DFT results

At the DFT-PBEsol level, Hf6Zr2C3N5 in Cm shows a density of electronic states g(E) within roughly 0.4 eV on either side of the Fermi level of 0.250 states/eV per atom. At the DFT-HSE06 level, Pt substituting for Rh (4-fold site) in YRh6Si4 in P-6m2 (1 in 18) shows a density of electronic states g(E) within roughly 0.4 eV on either side of the Fermi level of 0.257 states/eV per atom. At the r2SCAN+rVV10 level, Pt substituting for Cu in MgYCu4 in F-43m (1 in 16) shows a density of electronic states g(E) within roughly 0.4 eV on either side of the Fermi level of 0.455 states/eV per atom. According to DFT-PBEsol, Mg_Ti (site 1 of 2) in Ti3Sn in I4/mmm (on 1 of 27 sublattice sites) has a density of electronic states g(E) within roughly 0.4 eV on either side of the Fermi level of 1.173 states/eV per atom. According to v2-sregTM, Ti2In5 in P4/mbm has a density of electronic states g(E) within roughly 0.4 eV on either side of the Fermi level of 0.671 states/eV per atom. According to vdW-DF-cx, neutral Zn_La in La2RuZn3 in R-3m (24-atom supercell) has a density of electronic states g(E) within roughly 0.4 eV on either side of the Fermi level of 0.676 states/eV per atom. According to DFT-r2SCAN, a neutral N interstitial in YNi4In in F-43m (24-atom cell) has a density of electronic states g(E) within roughly 0.4 eV on either side of the Fermi level of 0.725 states/eV per atom. According to DFT-HSE06, Cd substituting for Si in Zr2Si in I4/mcm (25% Cd) has a density of electronic states g(E) within roughly 0.4 eV on either side of the Fermi level of 0.529 states/eV per atom.